Calculated properties

SCAN predicts that ordered CdS0.5Se0.5 (space group C2, monoclinic) (remark: doubtful: it includes the strain energy of another functional's geometry) has a total-energy difference E − E(ordered I212121) of 0.465 meV/atom.

DFT (r2SCAN) gives SiGe (space group Cm) a total-energy difference E − E(ordered I212121) of 1.101 meV/atom.

DFT (PBE) gives InAgSTe (space group Cc, monoclinic) (ordered P1 structure with 67% unlike-atom pairs) a total-energy difference E − E(ordered I212121) of -11.92 meV/atom.

PET-MAD-S 1.6 (machine-learned potential) gives ordered Sn0.125Si0.375Ge0.5 (space group P-4m2, tetragonal) a total-energy difference E − E(ordered I212121) of 3.860 meV/atom.